wurtzite GaN [P63mc], As on N's site next to Mg on Ga's site; r2SCAN (remark: As_N–Mg_Ga can rearrange into a lower defect); ΔE relative to the closest pair (lowest found, q = -1, d = 3.23 Å) -0.44 eV; ΔE relative to the closest pair (lowest found, q = -1, d = 3.73 Å) -0.26 eV; ΔE relative to the closest pair (lowest found, q = -1, d = 3.74 Å) -0.23 eV; ΔE relative to the closest pair (lowest found, q = -1, d = 4.54 Å) -0.18 eV
baddeleyite-type hafnium oxide, Ta–Zr complex (Ta_{Hf}–Zr_{Hf}); r2SCAN; ΔE relative to the closest pair (lowest found, q = +1, d = 4.54 Å) 0.01 eV
wurtzite AlN [P63mc], Be on Al's site next to Zn on Al's site; r2SCAN; ΔE relative to the closest pair (lowest found, q = -2, d = 4.37 Å) -0.17 eV